{"formula": "MgCN2", "sg": "R-3m", "xc": "vdW-DF2", "formation energy [eV per atom]": -0.92, "experimental value": "formation enthalpy -61 kcal/mol (298 K)"}
{"formula": "IrNi2Ag", "sg": "R-3m", "xc": "r2SCAN", "remark": "without LO-TO splitting", "highest zone-center phonon frequency [cm⁻¹]": 252}
{"formula": "Y2Mn2CoNiGe4", "sg": "C222, orthorhombic", "xc": "MACE-MPA-0 (machine-learned potential)", "volume [Å³ per atom]": 16.8}
{"formula": "SrLa2ZnO5", "sg": "I4/mcm, tetragonal", "xc": "SevenNet-l3i5 (machine-learned potential)", "shear modulus (Hill average) [GPa]": 46.10, "Young's modulus (Hill average) [GPa]": 120.2, "elastic constant C11 [GPa]": 167.7, "elastic constant C12 [GPa]": 66.19, "elastic constant C13 [GPa]": 67.51, "elastic constant C33 [GPa]": 183.2}
{"formula": "Tl3NbO4", "sg": "Imm2, orthorhombic", "xc": "MACE-MPA-0 (machine-learned potential)", "remark": "without LO-TO splitting", "highest zone-center phonon frequency [cm⁻¹]": 750}
{"formula": "MnReGa2Si2", "sg": "Imma, orthorhombic", "xc": "SOGGA11", "volume [Å³ per atom]": 13.8}
{"formula": "PdPt3S4", "sg": "Fmmm, orthorhombic", "xc": "r2SCAN", "density [g/cm³]": 9.091, "mean distance to the nearest neighbour [Å]": 2.322, "lattice constant a [Å]": 6.990, "lattice constant b [Å]": 6.991, "lattice constant c [Å]": 12.26, "mean distance from Pt to its 4 nearest neighbours [Å]": 2.321}
{"formula": "Sc8Si5C", "sg": "I-4, tetragonal", "xc": "PBEsol", "remark": "doubtful: the cell and its end members may not have kept one structure", "energy of mixing from Sc4C3 and Sc4Si3 in the I-43d structure [meV/atom]": 75.82}
{"formula": "BaCuNiGa", "sg": "R3m, rhombohedral", "xc": "r2SCAN", "calculated band gap [eV]": 0.00}
{"formula": "MgHf2Au3", "sg": "P4/mmm, tetragonal", "case": "P = 2.5 GPa", "xc": "r2SCAN", "remark": "without LO-TO splitting", "highest zone-center phonon frequency [cm⁻¹]": 243}
{"formula": "In4Al4NAs7", "sg": "R3m, rhombohedral", "case": "P = 2 GPa", "xc": "HISS", "calculated band gap [eV]": 0.37}
{"formula": "Ca2RhSi", "sg": "Amm2", "xc": "PBEsol", "resistivity at 300 K [μΩ cm]": 33.3}
{"formula": "beryllium peroxide", "sg": "Pa-3, cubic", "case": "(001) plane strained biaxially by +2%", "xc": "PBEsol", "remark": "without LO-TO splitting", "highest zone-center phonon frequency [cm⁻¹]": 929}
{"formula": "BiAlO2S", "sg": "P4mm, tetragonal", "xc": "MACE-MPA-0 (machine-learned potential)", "formation energy [eV per atom]": -1.78}
{"formula": "Sc2BiSbSe4Te2", "sg": "Cm, monoclinic", "xc": "rVV10", "remark": "doubtful", "mean electron effective mass [electron masses]": 0.99}
{"formula": "MnPtO4", "sg": "I4_1md, tetragonal", "xc": "r2SCAN", "lattice constant a [Å]": 6.322, "lattice constant c [Å]": 6.024, "density [g/cm³]": 8.662, "mean distance to the nearest neighbour [Å]": 1.897}
{"formula": "LiNaNb2Se6", "sg": "Pmm2, orthorhombic", "xc": "r2SCAN", "formation energy [eV per atom]": -0.81}
{"formula": "ZrSSe", "sg": "P2_1/m, monoclinic", "case": "(100) plane strained biaxially by +1.5%", "xc": "rVV10", "remark": "without LO-TO splitting", "highest zone-center phonon frequency [cm⁻¹]": 293}
{"formula": "BaCa2SeO6", "sg": "R-3", "case": "-2% biaxial strain in the (0001) plane", "xc": "HLE16", "calculated band gap [eV]": 3.02}
{"formula": "CaAg4Sb2", "sg": "R-3m, rhombohedral", "xc": "rSCAN", "density of states within about 0.2 eV of the Fermi level [states/eV per atom]": 0.143}
{"formula": "CuHf3N4", "sg": "Pm-3m, cubic", "xc": "BEEF-vdW", "remark": "without LO-TO splitting", "highest zone-center phonon frequency [cm⁻¹]": 532}
{"formula": "P2Te2O7", "sg": "C2/m", "xc": "HSE06", "calculated smallest direct gap [eV]": 2.737}
{"formula": "Cs3AsS3", "sg": "R3m, rhombohedral", "xc": "r2SCAN", "remark": "doubtful", "hole mass (harmonic mean over directions) [m_e]": 2.342}
{"formula": "BaZn", "sg": "Pm-3m, cubic", "xc": "r2SCAN", "volume [Å³ per atom]": 34.0}